potassium tetraoxorhenate(VII) [I4₁/a, #88], gap: HSE06, wavelength: 589, thickness: 500 | r2SCAN with independent particles and HSE06's gap, at long wavelengths | static refractive index in the independent-particle approximation 1.83 | static birefringence Δn (IPA) 0.004 [expt.: refractive index 1.643 (tetragonal, at 589 nm)]
ScLaSe₃ [Pnma, #62], gap: HSE06, wavelength: 589, thickness: 500 | r2SCAN with independent particles and HSE06's gap, at long wavelengths | static refractive index in the independent-particle approximation 2.76 | static birefringence Δn (IPA) 0.068